DFT results

Formula; Space group; Case; Theory; Result
cubic perovskite thallium manganese chloride; Pm3̄m, #221; point defect Br_Cl, 1 of 18 replaced; HSE06; "theoretical widest gap near the Fermi level 4.816 eV; theoretical gap between filled and empty levels 4.816 eV; net spin moment of the cell 0.000 μB; largest spin moment on one atom 4.579 μB"
LaPt2PdSi2; P-3m1; (10-10) surface, 10.9 Å film; PBEsol+DMFT; "largest lasting moment of a d shell in the paramagnet 0.029 μB; largest instantaneous moment of a d shell 0.748 μB; mass enhancement of the quasiparticles 1.003"
NbAgIn; Cmcm; -; TM; density of states within about 0.4 eV of the Fermi level 0.923 states/eV per atom
HfNbV2C4; R3m; B substituting for C (site 8 of 8), 12.5% B; rev-vdW-DF2; density of states within about 0.4 eV of the Fermi level 0.422 states/eV per atom
yttrium sulfide Y₅S₆; C2/m, #12; (010) face, 11.5 Å slab; MACE-MPA-0 (machine-learned potential); surface energy 1.24 J/m2
Mg6PtGa2; P-62m; (10-10) surface, 20.1 Å film; r2SCAN+D3(BJ); density of states within about 0.2 eV of the Fermi level 0.376 states/eV per atom
Cs₂Se (cesium selenide); -; (010)-cut slab, ≈10 Å thick, Cs → Tl substitution at the outermost Cs sites; HSEsol; electron affinity 2.11 eV
L21 AlCo₂Nb; -; point defect Ge_Al, 1 of 8 replaced; PBEsol+DMFT; "largest lasting moment of a d shell in the paramagnet 0.606 μB; largest instantaneous moment of a d shell 1.708 μB"
Ba3Fe2InO9; P-3m1; Ga substituting for Fe, 1 in 4; r2SCAN; "density of states within about 0.4 eV of the Fermi level 0.329 states/eV per atom; spin polarisation near the Fermi level -19.88 %; net spin moment of the cell 9.796 μB; largest spin moment on one atom 2.800 μB"
Ta-Nb-Ru compound Ta₅NbRu₆; C2/m, #12; -; r2SCAN; density of states within about 0.4 eV of the Fermi level 0.635 states/eV per atom
zirconium niobium nitride ZrNb₂N₃; P6̄m2, #187; point defect C_N (site 1 of 3), 1 of 24 replaced; r2SCAN; density of states within about 0.4 eV of the Fermi level 0.296 states/eV per atom
TaAuZn2; Cmmm; -; r2SCAN; "density of states within about 0.4 eV of the Fermi level 0.347 states/eV per atom; shear modulus (Hill average) 53.22 GPa; Young's modulus (Hill average) 143.1 GPa; Poisson's ratio (Hill average) 0.344; longitudinal speed of sound in a polycrystal 4.083 km/s; transverse speed of sound in a polycrystal 1.989 km/s"
(101̄0)-oriented Y₃CBi surface; P6₃/mmc, #194; 17.5 Å slab; HSEsol; theoretical band gap 0.00 eV
(001)-oriented inverse perovskite Ba₃GeO surface; Pnma, #62; 3.7 Å slab; r2SCAN+D3(BJ); surface energy 0.62 J/m2
scandium zinc antimonide Sc₆ZnSb₂; P6̄2m, #189; point defect Zn_Sb×, pure-element reservoirs, 27-atom supercell; PBEsol; formation energy 2.22 eV
TlCuBiCl6; C2; (100) surface, 13.8 Å film; HSE06; "mean distance to the nearest neighbour 2.482 Å; distance between the film's outermost nuclei 13.08 Å; shortest distance between two atoms 2.217 Å"